Crystal, Space group, Case, Theory, Remark, Result
MnRuRhGe, F-43m, -, v2-sregTM, -, "near-Fermi-level density of states (DOS, window half-width ≈ 0.4 eV) 0.525 states/eV per atom; degree of spin polarisation around EF 90.72 %; maximum local spin moment 3.380 μ_B"
stannite CuMn2InSe4, -, "neutral Mn self-interstitial, cell size N_atoms = 32", N12, -, computed largest Eg near the Fermi energy 0.212 eV; computed energy of the lowest unoccupied state relative to the highest occupied state 0.212 eV
Bi3 Se2 Te2, #12, "Br dopant on a Se site, 16.7% Br doping", MS-B86bl, -, "near-Fermi-level density of states (DOS, window half-width ≈ 0.4 eV) 0.399 states/eV per atom"
K2 Pd1 Te2, #71, -, TASK, -, computed minimum direct band gap 1.682 eV
Al2 Ga1 In1 N4, #12, "neutral N monovacancy (next to 3 Al, 2 Ga and 1 In), pure-element reservoirs, 32-atom supercell", SCAN+rVV10, doubtful: it includes the strain energy of another functional's geometry, defect formation enthalpy ΔHf 3.86 eV
Ag1 Cu1 P2 Se2, #26, -, HSE, -, computed band-gap energy 0.00 eV
YFe6Ga6, Immm, "neutral Fe vacancy (site 2 of 2), 26-atom cell, from the pure elements", SOGGA, doubtful: it includes the strain energy of another functional's geometry, defect formation enthalpy ΔHf 2.07 eV
Hf1 Te2, #166, -, r2SCAN+D3(BJ), -, volume per atom 31.5 Å³/atom
Ga1 Ti2, #139, "neutral Ti-on-Ga antisite, cell size N_atoms = 27", LDA, -, "near-Fermi-level density of states (DOS, window half-width ≈ 0.4 eV) 1.063 states/eV per atom"
ScVO3, R-3, "(10-11) surface, 8.5 Å film", LDA, -, net spin moment 0.40 Bohr magnetons per atom
Al8 Ir2 Rh1, -, "slab model of the (001) surface, about 11 Å thick, orientation given in the ordered crystal's axes, with titanium in place of the outermost aluminum", HSE, -, "near-Fermi-level density of states (DOS, window half-width ≈ 0.2 eV) 0.212 states/eV per atom; degree of spin polarisation around EF 9.84 %; maximum local spin moment 1.017 μ_B"
Ag3 Au2 Zn6, -, "slab model of the (001) surface, about 10 Å thick, orientation given in the ordered crystal's axes, with mercury in place of the outermost gold", r2SCAN-L, -, computed band-gap energy 0.00 eV